Computed values

formula; space group; case; functional; result
La₄SbTe₃; #65; antimony-121 Mössbauer spectra; r2SCAN+rVV10; "isomer shift against InSb (Sb) 1.23 mm/s; quadrupole coupling (Sb) 0.42 mm/s; field gradient Vzz (Sb) -0.95 ×10²¹ V/m²; field gradient's asymmetry (Sb) 0.28"
Hf₆CoSb₂; #189; antimony-121 Mössbauer spectra; r²SCAN; "isomer shift against InSb (Sb) 2.35 mm/s; quadrupole coupling (Sb) 1.12 mm/s; field gradient Vzz (Sb) -2.56 ×10²¹ V/m²; field gradient's asymmetry (Sb) 0.00"
AlSbSeCl₄; #82; antimony-121 Mössbauer spectra; r2SCAN+rVV10; "isomer shift against InSb (Sb) -7.36 mm/s; quadrupole coupling (Sb) 7.21 mm/s; field gradient Vzz (Sb) -16.4 ×10²¹ V/m²; field gradient's asymmetry (Sb) 0.29"
ilmenite AgSbO₃; #148; antimony-121 Mössbauer spectra; r²SCAN; "isomer shift against InSb (Sb) 7.46 mm/s; quadrupole coupling (Sb) -1.72 mm/s; field gradient Vzz (Sb) 3.93 ×10²¹ V/m²; field gradient's asymmetry (Sb) 0.00"
BaVSbO₆; #163; antimony-121 Mössbauer spectra; r²SCAN; "isomer shift against InSb (Sb) 7.70 mm/s; quadrupole coupling (Sb) -0.36 mm/s; field gradient Vzz (Sb) 0.83 ×10²¹ V/m²; field gradient's asymmetry (Sb) 0.00"
NiSbP; P213; 121Sb Mössbauer spectrum; r²SCAN; "isomer shift against InSb (Sb) -1.25 mm/s; quadrupole coupling (Sb) -4.31 mm/s; field gradient Vzz (Sb) 9.84 ×10²¹ V/m²; field gradient's asymmetry (Sb) 0.00"
RhSbSe₃; #62; antimony-121 Mössbauer spectra; r²SCAN; "isomer shift against InSb (Sb) -5.14 mm/s; quadrupole coupling (Sb) 9.85 mm/s; field gradient Vzz (Sb) -22.5 ×10²¹ V/m²; field gradient's asymmetry (Sb) 0.15"
NaBaSbSe₃; #14; antimony-121 Mössbauer spectra; r2SCAN+rVV10; "isomer shift against InSb (Sb) -3.14 mm/s; quadrupole coupling (Sb) 9.76 mm/s; field gradient Vzz (Sb) -22.3 ×10²¹ V/m²; field gradient's asymmetry (Sb) 0.21"
La₅Ge₂Sb; #140; antimony-121 Mössbauer spectra; r²SCAN; "isomer shift against InSb (Sb) 1.36 mm/s; quadrupole coupling (Sb) -0.31 mm/s; field gradient Vzz (Sb) 0.71 ×10²¹ V/m²; field gradient's asymmetry (Sb) 0.00"
Pb₂YSbO₆; #12; antimony-121 Mössbauer spectra; r²SCAN; "isomer shift against InSb (Sb) 8.34 mm/s; quadrupole coupling (Sb) 2.07 mm/s; field gradient Vzz (Sb) -4.73 ×10²¹ V/m²; field gradient's asymmetry (Sb) 0.18"
Na2Sc2Sb2O; I4/mmm; 121Sb Mössbauer spectrum; r²SCAN; "isomer shift against InSb (Sb) 1.18 mm/s; quadrupole coupling (Sb) 0.38 mm/s; field gradient Vzz (Sb) -0.87 ×10²¹ V/m²; field gradient's asymmetry (Sb) 0.00"
Cu₂Au₂Sb; #127; antimony-121 Mössbauer spectra; r²SCAN; "isomer shift against InSb (Sb) -2.97 mm/s; quadrupole coupling (Sb) -4.85 mm/s; field gradient Vzz (Sb) 11.1 ×10²¹ V/m²; field gradient's asymmetry (Sb) 0.00"
CrSb(PO4)2; P21/m; 121Sb Mössbauer spectrum; r²SCAN; "isomer shift against InSb (Sb) -8.85 mm/s; quadrupole coupling (Sb) 11.93 mm/s; field gradient Vzz (Sb) -27.2 ×10²¹ V/m²; field gradient's asymmetry (Sb) 0.29"
SrCaAu₂Sb₂; #164; antimony-121 Mössbauer spectra; r2SCAN+rVV10; "isomer shift against InSb (Sb) 1.47 mm/s; quadrupole coupling (Sb) 9.11 mm/s; field gradient Vzz (Sb) -20.8 ×10²¹ V/m²; field gradient's asymmetry (Sb) 0.00"
Hf₅CrSb₂; #140; antimony-121 Mössbauer spectra; r²SCAN; "isomer shift against InSb (Sb) 2.21 mm/s; quadrupole coupling (Sb) -6.27 mm/s; field gradient Vzz (Sb) 14.3 ×10²¹ V/m²; field gradient's asymmetry (Sb) 0.79"
MnPd₇Sb₂As₂; #139; antimony-121 Mössbauer spectra; r²SCAN; "isomer shift against InSb (Sb) -1.55 mm/s; quadrupole coupling (Sb) 3.04 mm/s; field gradient Vzz (Sb) -6.93 ×10²¹ V/m²; field gradient's asymmetry (Sb) 0.00"
Ba2FeSbS5; Pnma; 121Sb Mössbauer spectrum; r2SCAN+rVV10; "isomer shift against InSb (Sb) -5.47 mm/s; quadrupole coupling (Sb) 9.42 mm/s; field gradient Vzz (Sb) -21.5 ×10²¹ V/m²"
Ba2Pt3SbO12; R-3m; 121Sb Mössbauer spectrum; r²SCAN; "isomer shift against InSb (Sb) 7.74 mm/s; quadrupole coupling (Sb) -0.93 mm/s; field gradient Vzz (Sb) 2.12 ×10²¹ V/m²; field gradient's asymmetry (Sb) 0.00"
LaRh₆Ge₃Sb; #187; antimony-121 Mössbauer spectra; r²SCAN; "isomer shift against InSb (Sb) 2.88 mm/s; quadrupole coupling (Sb) -0.88 mm/s; field gradient Vzz (Sb) 2.01 ×10²¹ V/m²; field gradient's asymmetry (Sb) 0.00"
Rh2SbTe; P-6m2; 121Sb Mössbauer spectrum; r²SCAN; "isomer shift against InSb (Sb) 0.97 mm/s; quadrupole coupling (Sb) -4.84 mm/s; field gradient Vzz (Sb) 11.0 ×10²¹ V/m²; field gradient's asymmetry (Sb) 0.00"
Hf2SbSe2; R-3m; 121Sb Mössbauer spectrum; r2SCAN+rVV10; "isomer shift against InSb (Sb) 1.91 mm/s; quadrupole coupling (Sb) 1.70 mm/s; field gradient Vzz (Sb) -3.88 ×10²¹ V/m²; field gradient's asymmetry (Sb) 0.00"
NiPdSb; P4/nmm; 121Sb Mössbauer spectrum; r²SCAN; "isomer shift against InSb (Sb) 1.20 mm/s; quadrupole coupling (Sb) 2.12 mm/s; field gradient Vzz (Sb) -4.84 ×10²¹ V/m²; field gradient's asymmetry (Sb) 0.00"
CsK₂SbF₆; #146; antimony-121 Mössbauer spectra; r²SCAN; "isomer shift against InSb (Sb) -6.97 mm/s; quadrupole coupling (Sb) 10.99 mm/s; field gradient Vzz (Sb) -25.1 ×10²¹ V/m²; field gradient's asymmetry (Sb) 0.00"
NiAuSb2; P-3m1; 121Sb Mössbauer spectrum; r²SCAN; "isomer shift against InSb (Sb) -1.34 mm/s; quadrupole coupling (Sb) -1.60 mm/s; field gradient Vzz (Sb) 3.64 ×10²¹ V/m²; field gradient's asymmetry (Sb) 0.00"